Computed values

The (0 1 0) face of La₂Ir₃Sn₅ intermetallic (Ibam) was studied in DFT-r2SCAN (remark: on (010), O next to La, H to Ir and La), where its energy barrier for H₂O dissociation from the molecularly adsorbed state (r²SCAN) equals 0.47 eV and its ETS(H₂O dissociation, r²SCAN) equals -0.31 eV.
The (100) surface of RbPaO3 (Pm-3m) was studied in DFT-r2SCAN, where its specific surface energy equals 0.9 J/m².